Computed values

When cubic double perovskite lead magnesium tungstate is calculated with r2SCAN, the ρ is 9.42 g/cm^3, the energy above the convex hull of competing phases is 16 meV atom⁻¹ and the atomization energy per atom is 5.32 eV/atom. When Pb2MgWO6 (C2221) is measured, the density is 9190 kg/m³. We ran r2SCAN on Fe4LuB (space group P6/mmm, no. 191) and found that its ρ is 8.89 g/cm^3, its energy above the convex hull of competing phases is 34 meV atom⁻¹, its atomization energy per atom is 5.05 eV/atom and its total DOS at the Fermi energy is 0.36 per eV per atom. When AlTc3W2 (space group P4/mmm, no. 123) is calculated with r2SCAN, the ρ is 12.91 g/cm^3, the energy above the convex hull of competing phases is -39 meV atom⁻¹, the atomization energy per atom is 6.66 eV/atom and the total DOS at the Fermi energy is 0.37 per eV per atom. We ran r2SCAN on In3Y9O2 (space group P-3m1, no. 164) and found that its ρ is 5.81 g/cm^3, its energy above the convex hull of competing phases is 36 meV atom⁻¹, its atomization energy per atom is 4.77 eV/atom and its total DOS at the Fermi energy is 0.53 per eV per atom. We ran r²SCAN+rVV10 on Y2SrSi3O10 (space group P-1, no. 2) and found that its ρ is 4.17 g/cm^3, its energy above the convex hull of competing phases is -9 meV atom⁻¹ and its atomization energy per atom is 6.84 eV/atom. When ZnLu2N (space group Cmcm, no. 63) is calculated with r2SCAN, the ρ is 10.34 g/cm^3, the energy above the convex hull of competing phases is 99 meV atom⁻¹, the atomization energy per atom is 4.82 eV/atom and the total DOS at the Fermi energy is 0.37 per eV per atom. We ran r2SCAN on Al11S16 (space group P-4m2, no. 115) and found that its ρ is 2.73 g/cm^3, its energy above the convex hull of competing phases is 30 meV atom⁻¹, its atomization energy per atom is 4.41 eV/atom and its total DOS at the Fermi energy is 0.11 per eV per atom. We ran r²SCAN+rVV10 on Ge3Te4 (space group R-3m) and found that its ρ is 6.34 g/cm^3, its energy above the convex hull of competing phases is 29 meV atom⁻¹, its atomization energy per atom is 3.20 eV/atom and its total DOS at the Fermi energy is 0.61 per eV per atom. When GaCu2Ca2 (space group Immm, no. 71) is calculated with r2SCAN, the ρ is 4.50 g/cm^3, the energy above the convex hull of competing phases is -7 meV atom⁻¹, the atomization energy per atom is 3.26 eV/atom and the total DOS at the Fermi energy is 0.42 per eV per atom. When calcium magnesium orthosilicate olivine is calculated with r2SCAN, the ρ is 3.06 g/cm^3, the energy above the convex hull of competing phases is -14 meV atom⁻¹ and the atomization energy per atom is 6.05 eV/atom. In the lab, it shows a density of 3.046 g/cm³ (monticellite, 298 K). We ran r2SCAN on Mn5C2 (space group C2/c, no. 15) and found that its ρ is 6.85 g/cm^3, its energy above the convex hull of competing phases is 79 meV atom⁻¹, its atomization energy per atom is 4.48 eV/atom and its total DOS at the Fermi energy is 0.37 per eV per atom. Experimentally, it has a density of 7.36 g/cm³ (X-ray). We ran r2SCAN on layered perovskite MoSr2O4 (space group I4/mmm, no. 139) and found that its ρ is 5.61 g/cm^3, its energy above the convex hull of competing phases is -7 meV atom⁻¹, its atomization energy per atom is 5.69 eV/atom and its total DOS at the Fermi energy is 0.14 per eV per atom.